Crystal & Symmetry & Case & Functional & Remark & Result \\
\hline
Si:P (20 nm, 5×10¹⁹ cm⁻³) on Si:In (1×10¹⁷ cm⁻³) after 1200 °C/0.0065 s annealing & - & - & r2SCAN solubility by mass action in a pair-diffusion simulation & - & electrically active surface concentration 5.00 10¹⁹ cm⁻³ \\
tetragonal LaBi$_{2}$ & I4/mmm & (1 0 1) face & r2SCAN+rVV10 & - & work function 4.12 eV \\
LaOI & P4/nmm & (001) surface & r2SCAN+rVV10 & - & electron affinity at the semilocal level 2.97 eV; depth of the valence band maximum below the vacuum level in semilocal DFT 6.58 eV \\
orthorhombic Pd$_{2}$Pt$_{2}$Te & Cmcm & - & r2SCAN & the magnetic order is undecided & maximum local moment m$_{max}$ 0.13 μB; μ$_{0M}$ 0.02 T; magnitude of the spin polarisation P at the Fermi energy 2 %; ferromagnetic stabilization energy relative to the lowest competing magnetic order -0.1 meV per magnetic atom \\
monoclinic SrPb(OH)$_{4}$ & P2 & (0 0 1) face & r2SCAN+rVV10 & - & γ$_{surf}$ 0.21 J m-2 \\
Heusler Pd$_{2}$ZrIn & - & - & r2SCAN & - & heat of formation -0.75 eV/atom \\
TiC on 2.2 nm HfO2 and 0.4 nm SiO2, cap plane with 1 Al, oxygen plane with 3 vacant, contact plane with 4 vacant, second plane with 1 N and 2 O & - & - & drift-diffusion with the PBEsol/HSE06 barrier & - & threshold voltage 0.662 V; channel sheet carrier density 0.906 10¹²/cm² \\
trigonal Pb$_{2}$Cd(BO$_{3}$)$_{2}$ & P-3 & - & r2SCAN & - & electron density-of-states effective mass 3.98 m₀; smallest principal value of the conduction-band effective mass tensor 1.12 m₀; heaviest principal electron mass 4.39 m₀; energy separation to the next conduction band at the CBM 0.93 eV; hole density-of-states effective mass 8.60 m₀; hole effective mass in the lightest direction 2.10 m₀ \\
monoclinic Ca$_{3}$H$_{2}$CO$_{4}$ & C2 & - & r2SCAN & - & STH binding energy 0.57 eV; depth of the in-gap state of the self-trapped hole 1.66 eV \\
trigonal TlV$_{6}$S$_{8}$ & P-3 & - & LDA & - & V/N 14.7 Å³ per atom \\
Y2MgNi2 & P4/mbm & (201) surface, no spin & r2SCAN & - & γ$_{surf}$ 1.18 J m-2 \\
cubic Be$_{2}$Zn & Fd-3m & - & PBE & - & V/N 10.0 Å³ per atom \\
Si: silicon with 4 O added and 1 Si removed, structure bcf387 & - & - & r2SCAN & - & E − E$_{initial}$ -1.63 eV \\
hexagonal InGaO$_{3}$ & - & - & r2SCAN & - & highest hole effective mass in any crystal direction 4.11 m₀; separation ΔE between the top valence band and the next lower band at the hole band edge 0.29 eV; minimum interband spacing to the next-higher band over near-edge electron states 1.92 eV; closest approach in energy of the top valence band to the next lower band around the VBM 0.01 eV \\
rhombohedral CoRhO$_{3}$ & R-3 & - & r2SCAN & - & mass per unit volume 7.34 g cm⁻³; ΔE vs. competing phases 42 meV/atom; cohesive energy 4.82 eV/atom \\
B-doped diamond (C) grown at 1700 °C with a dopant concentration of 10^20.38 cm⁻³ & - & - & VASP (PBEsol) & in holes, at the solubility limit & log10 doping limit (cm⁻³) 20.32 \\